Computed values

With r²SCAN, we obtain for CaTeO4 [I41/a] a ΔE_hull of 56 meV per atom, an E_coh of 4.53 eV per atom, a ρ of 4.87 g cm⁻³ and a SOC-corrected formation energy of -1.897 eV per atom.
Calculations on SnPd₄BaAs₂ [P4/mmm] with r²SCAN yield a nearest-neighbour Pd–As distance of 2.55 Å, a nearest-neighbour Pd–Sn distance of 2.68 Å and a nearest-neighbour Ba–As distance of 3.44 Å.
Calculations on NiSc7I12 [R-3] with r²SCAN+rVV10 yield a modulus of rigidity of 17.6 GPa, a Young's modulus of 42.6 GPa, a Poisson's coefficient ν of 0.21, a ρ of 4.92 g cm⁻³, a bulk modulus −V(∂P/∂V) of 24.6 GPa and a universal anisotropy of 0.10.
Calculations on PdTaSe₅ [Cmcm] with HSE06 yield a calculated band gap of 0.00 eV.
Calculations on ZnCaOS [P6₃mc] with r²SCAN yield an occupation n_3d per Zn atom of 10, a zinc 3d band centre (filled states only, valence band top at zero) of -5.66 eV, an occupation n_2p per O atom of 5.4, an oxygen 2p band centre (filled states only, valence band top at zero) of -1.76 eV, an occupation n_3p per S atom of 5.3 and a sulfur 3p band centre (filled states only, valence band top at zero) of -2.24 eV.
With r²SCAN, we obtain for C₃₄H₃₀N₄O₂ [P1̄] a r2SCAN band gap before spin-orbit correction of 3.63 eV.
With r²SCAN, we obtain for ordered TiFeIrGa₀.₅Al₀.₅ [P4̄m2] an EFG tensor eigenvalue Vzz for Fe of -0.057 ×10²¹ V/m², an EFG asymmetry (Fe) of 0.53, an EFG tensor eigenvalue Vzz for Ga of 0.141 ×10²¹ V/m², an EFG asymmetry (Ga) of 0.00, an absolute value of eQV_zz/h at the gallium nucleus of 0.585 MHz and a Ga NQR frequency ν_NQR (highest line) of 0.292 MHz.
With r²SCAN+U shifted to the HSE06 gap, we obtain for FeKB₄O₆F₃ [P2₁/c] a long-wavelength refractive index of 1.57, a high-frequency dielectric constant ε∞ of 2.48, an index of refraction n for 589 nm light of 1.58, an optical birefringence (λ → ∞) of 0.030, a 589 nm birefringence of 0.031 and a constringence of 83.
With r²SCAN+rVV10, we obtain for Y₂BaSe₄ [Cmcm] a ΔE(VB1–VB2) of 0.00 eV.
With r²SCAN, we obtain for YLa₃ [I4/mmm] a plasma frequency of 3.75 eV, an RMS Fermi velocity of 3.47 ×10⁵ m/s, a ρλ of 12.9 ×10⁻¹⁶ Ω m², a minimum unscreened plasma frequency of 3.73 eV, a ħω_p (max) of 3.76 eV and a product of resistivity and electron mean free path along the most favourable axis of 12.5 ×10⁻¹⁶ Ω m².
Calculations on RhNiCa₂Sb₂ [Ibam] with r²SCAN yield an occupation n_5p per Sb atom of 4.2 and a mean energy of the filled antimony 5p states measured from the Fermi level of -3.23 eV.
With r²SCAN, we obtain for Sc₃P₂Se [P3̄m1] an EFG tensor eigenvalue Vzz for P of 0.30 ×10²¹ V/m², an EFG asymmetry (P) of 0.00, an EFG tensor eigenvalue Vzz for Se of 1.38 ×10²¹ V/m² and an EFG asymmetry (Se) of 0.00.